Calculated properties

- Nb2Rh (space group I4/mcm): PET-MAD-S 1.6 (machine-learned potential) single-crystal elastic constant C44 58.20 GPa, ν_H 0.378, polycrystalline longitudinal sound velocity 5.296 km s⁻¹, v_t (polycrystal) 2.345 km s⁻¹, Debye temperature from elastic constants 305.3 K